## CsCl-type NiAl Σ75 (3 -4 0)/(2 -11 10) asymmetric grain boundary (θ = 52.2°) with O solute atoms, minimum-energy arrangement found, solute density 4.88 atoms nm⁻²
RPBE results
remark: not checked against measurements; the solute changed the boundary's structure; a lower structure may exist
average ΔE_seg per solute relative to the lowest-energy bulk site in NiAl (negative values favor segregation): -2.75 eV